First-principles data

| Compound | Space group | Case | Theory | Remark | Result |
|---|---|---|---|---|---|
| ZnCl<sub>2</sub> (bulk) | Pna21 | etch reaction ZnCl2(s) + HCOOH(g) → ZnCl(HCOO)(g) + HCl(g) | ωB97M-V//r2SCAN+rVV10 | only r2SCAN+rVV10 has a lab check's verdict | total reaction energy per atom removed 2.03 eV |
| amorphous In-Ga-Zn oxide (In:Ga:Zn = 2:1:1) | - | O atom (neighbours Zn at 2.00 Å (which has 4 O), Zn at 2.05 Å (4 O), In at 2.06 Å (5 O), Zn at 2.11 Å (4 O)), defect-free, quenched sample 3, 1 eV broadening, energy scale calibrated to ZnO's measured peak | r2SCAN with a full core hole | not checked against measurements; a learned potential made the glass | cross-section at the top of the only O K-edge NEXAFS peak 1.22 Mb |